polar Pca2₁ phase of HfO2 with 6.25 cat.% Ti, (001) thin film, in-plane biaxial strain +2%, one Hf30Ti2O64 quasirandom supercell, homogeneous ferroelectric switching along the polar/spacer layer-exchange path by GGA-PBEsol (remark: not checked against measurements) -> total energy change on polarization reversal with the dopant configuration frozen 0.0 meV per formula unit, P_s along c (ΔP/2) 44.3 μC cm⁻²
polar Pca2₁ ZrO2 containing In on 6.25% of cation sites together with compensating O-site vacancies on 1.56% of O sites, (111) epitaxial film, biaxial strain of +2%, alloy modelled by one Zr30In2O63 SQS, spatially uniform switching via a tetragonal structure by GGA-PBEsol (remark: not checked against measurements) -> total energy change on polarization reversal with the dopant configuration frozen -3.9 meV per formula unit, P_s along c (ΔP/2) 45.0 μC cm⁻²
Sc- and W-codoped o-HfO2 (Pca2₁), Sc at 12.5% and W at 6.25% of the cation sublattice, unstressed, a single quasi-random Hf26Sc4W2O64 supercell, uniform P reversal in which polar and spacer layers trade places by r2SCAN+rVV10 (remark: not checked against measurements) -> total energy change on polarization reversal with the dopant configuration frozen -0.5 meV per formula unit, P_s along c (ΔP/2) 50.0 μC cm⁻²
polar Pca2₁ phase of Hf0.25Zr0.75O2 with 6.25 cat.% Ti, unstressed, a single quasi-random Zr23Hf7Ti2O64 supercell, uniform P reversal in which polar and spacer layers trade places by DFT-LDA (remark: not checked against measurements) -> total energy change on polarization reversal with the dopant configuration frozen 0.5 meV per formula unit, P_s along c (ΔP/2) 56.8 μC cm⁻²
polar Pca2₁ phase of HfO2 with 6.25 cat.% Sn, (001) thin film, in-plane biaxial strain +2%, one Hf30Sn2O64 quasirandom supercell, homogeneous ferroelectric switching along the polar/spacer layer-exchange path by r2SCAN+rVV10 (remark: not checked against measurements) -> total energy change on polarization reversal with the dopant configuration frozen 0.0 meV per formula unit, P_s along c (ΔP/2) 43.1 μC cm⁻²
polar orthorhombic (Pca21) HfO2 with Al on 12.5% of the cation sites and W on 6.25% of the cation sites, stress-free, one quasi-random Hf26Al4W2O64 cell, uniform polarization reversal with the polar and spacer layers swapping roles by DFT-LDA (remark: not checked against measurements) -> total energy change on polarization reversal with the dopant configuration frozen -17.4 meV per formula unit, P_s along c (ΔP/2) 45.1 μC cm⁻²
Zn- and Mo-codoped o-ZrO2 (Pca2₁), Zn at 3.12% and Mo at 3.12% of the cation sublattice, unstressed, a single quasi-random Zr30ZnMoO64 supercell, uniform P reversal in which polar and spacer layers trade places by r²SCAN (remark: not checked against measurements) -> total energy change on polarization reversal with the dopant configuration frozen -1.5 meV per formula unit, P_s along c (ΔP/2) 48.7 μC cm⁻²
polar Pca2₁ ZrO2 containing Sc on 12.5% of cation sites together with compensating O-site vacancies on 3.12% of O sites, (001) epitaxial film, biaxial strain of -2%, alloy modelled by one Zr28Sc4O62 SQS, spatially uniform switching via a tetragonal structure by r2SCAN+rVV10 (remark: not checked against measurements; the polar phase is strongly distorted) -> total energy change on polarization reversal with the dopant configuration frozen 7.6 meV per formula unit, P_s along c (ΔP/2) 38.2 μC cm⁻²
polar orthorhombic (Pca21) HfO2 with Ca on 3.12% of the cation sites and W on 3.12% of the cation sites, stress-free, one quasi-random Hf30CaWO64 cell, uniform polarization reversal with the polar and spacer layers swapping roles by r²SCAN (remark: not checked against measurements) -> total energy change on polarization reversal with the dopant configuration frozen 0.5 meV per formula unit, P_s along c (ΔP/2) 51.1 μC cm⁻²